Computed values

Within rev-vdW-DF2 on r2SCAN+rVV10 geometries, one CH4 molecule on free-standing monolayer h-BN with a 13-atom hole (the three rings about one B) whose 9 rim atoms each carry one H (remark: r2SCAN+rVV10 missed its lab check on the few such cases measured; partly strain, at r2SCAN+rVV10's lattice constant) is found to have a barrier to pass through the sheet from its deepest physisorption well of 0.059 eV.
Within r2SCAN on HSE06 geometries, Rh on Ga's site in InGaZnO4 in P2/m (Ga and Zn ordered in rows, charge 0, spin 1, about Cs symmetry, nucleus: Rh with 5 O at 2.01 to 2.05 Å, part of the defect and with the most spin) is found to have a net spin on the atom (in its Voronoi cell) of 1.427 electrons.
A Si atom (in a molecule with no bond to the surface; bonded to N and 3 C) of intact adsorbed SiMe3(NEt2) on hydroxylated α-Al2O3(0001) (15.3 bridging OH/nm²) (surface coverage 0.73 nm⁻²) was studied in r2SCAN+rVV10, where its bond length Si-N equals 1.76 Å, its shortest bond length Si-C equals 1.87 Å, its longest bond length Si-C equals 1.88 Å and its height above the adsorbate-free surface's top heavy atom equals 3.7 Å.
the reaction Co(EtCp)2* → Co(cyclo[C(CHCH3)CHCHCHCH])(EtCp)* + H* on Si-terminated CoSi2(111) precovered with 6.1 Co per nm² (lateral cell area: 1.49 nm²) was studied in r2SCAN+rVV10//rev-vdW-DF2 (remark: the same calculation in rev-vdW-DF2 missed its lab check on clean surfaces' barriers; may include the slab's own magnetism), where its activation barrier from the adsorbed reactant equals 0.46 eV and its energy of the transition state relative to the gas-phase reactant equals -1.46 eV.
an isolated Hf adatom on Ru(10-10) was studied in transition-state theory on PBEsol (remark: the same calculation in r2SCAN+rVV10 missed its lab check on barriers; the search for paths was incomplete; only a scale, as the barrier is under 3 kT), where its rate per path of hopping in the easiest direction (25 °C) equals 1e+11 s⁻¹, its rate per path of hopping in the easiest direction (100 °C) equals 1.8e+11 s⁻¹, its rate per path of hopping in the easiest direction (250 °C) equals 3.4e+11 s⁻¹ and its rate per path of hopping in the easiest direction (400 °C) equals 4.8e+11 s⁻¹.
A C atom (bonded to O and 2 C, and to O of the surface) of intact adsorbed acetylacetone (enol) on clean h-La2O3(0001) surface (surface coverage 0.83 nm⁻²) was studied in HSE06 ΔSCF on r2SCAN+rVV10 geometries (remark: not checked against measurements; at best metastable, as a reacted form is lower; a little less sure, as it converged slowly), where its core-level C 1s binding-energy shift (relative to C bonded to O and 2 C in gaseous Hacac, 1.31, 1.38 and 1.49 Å from its heavy neighbours) equals -0.57 eV.
Within DFT-r2SCAN, an O atom (bonded to 1 In and 3 Zn; 3.90 Å from the defect) at interstitial H (charge -1; as a hydroxyl; nearest metals Ga at 2.3 Å, Zn at 2.6 Å, In at 2.7 Å, Ga at 2.8 Å and In at 2.8 Å) in a-InGaZnO (In:Ga:Zn = 3:1:2) (remark: not checked against measurements; a learned potential made the glass; it may ionize in a larger cell; metals trap two of the electrons, and in HSE06 such forms are almost never as stable as charge +1; without the cell's charged background, about 0.2 eV higher per unit of positive charge; with the core hole its sign may differ) is found to have an initial-state O 1s binding-energy shift (relative to its element's mean in the defect-free film) of 0.15 eV and an initial-state O 1s binding-energy shift (relative to the same atom without the defect) of 0.02 eV.
Within RPBE//r2SCAN+rVV10, the etch step (*O)2SiF2 + HF(g) + H2O(g) → (*O)SiF3 + *OH + H2O(g) (HF breaking the Si-O back bond, with H2O as the proton's relay) on α-quartz SiO2(0001) with 9.7 F per nm² (1.44 nm² cell) (remark: not checked against measurements; a state may be no true minimum) is found to have a reaction energy (from the separated reactants to the separated products) of 0.32 eV.
Within DFT-r2SCAN, interstitial In in HfN (hafnium nitride) in Fm-3m, no. 225 (remark: not checked against measurements; it pushes an atom of N off its site) is found to have a solution energy (against bulk In) of 13.03 eV.
Within DFT-r2SCAN, Be diffusion via vacancies in Cu (copper) in Fm-3m, no. 225 (substitutional on the Cu site, paired with V_Cu) is found to have a Bader charge of Be (in the lowest state) of 1.28 e, a magnetic moment of Be (in the lowest state) of 0 μB, a relaxation volume (in the lowest state) of -6.7 Å³ and a shortest Be-Cu distance (in the lowest state) of 2.48 Å.
an N vacancy near the interface of Si3N4 on GaN(1-100) (3.4 Å into the GaN from interface 2, at a site bonded to 4 Ga) was studied in DFT-r2SCAN (remark: one site in one model; one charge is only metastable; the same calculation in HSE06 missed its lab check), where its transition level above valence band of GaN (0/-1) equals 2.39 eV.
Within RPBE//r2SCAN+rVV10, the etch step *AsH2 + *AsH → *As + AsH3(g) (AsH3 forming from AsH2 and a neighbouring AsH; once the site has reacted with 3 HCl) on bare GaAs(110) (1.35 nm² cell) (remark: not checked against measurements; the initial surface may have a lower form) is found to have an activation barrier of 1.38 eV.
AlF/Rh(100) (lateral cell area: 1.16 nm²) was studied in rev-vdW-DF2, where its work function (8.6 per nm²) equals 5.75 eV, its mean Bader charge per adsorbate (8.6 per nm²) equals 1.21 e, its work function (10.3 per nm²) equals 5.27 eV, its mean Bader charge per adsorbate (10.3 per nm²) equals 1.21 e, its work function (11.2 per nm²) equals 5.54 eV and its mean Bader charge per adsorbate (11.2 per nm²) equals 1.23 e.
A substitutional Sn impurity at the Bi site in BiSbTe3 in P2/m, no. 10 (atomically ordered alloy, growth limit most favourable to defect formation, tin and bismuth chemical potentials of -0.58 and -0.67 eV, respectively, measured from the elements) was studied in r2SCAN+rVV10 with HSE06 band edges + a hydrogenic model with r2SCAN's band mass (remark: an unsure finite-size correction; not checked against measurements), where its formation energy with Fermi level at valence band top (charge 0) equals 0.22 eV.
Within DFT-PBEsol, an SnS-type monolayer of PbS (in a form with no polar shift, on its own relaxed lattice) (remark: not checked against measurements; it has no polar well) is found to have an energy relative to the polar form of 0.00 meV per 4-atom cell.
Within DFT-HSE06, Pd on Si's site in β-Si3N4 in P63/m (charge -2, spin 1, about Cs symmetry, nucleus: N with 2 Si at 1.66 Å and 1 Pd at 2.05 Å, 2.05 Å from the atom with the most spin) is found to have a net p spin on the atom (in its PAW sphere) of 0.100 electrons.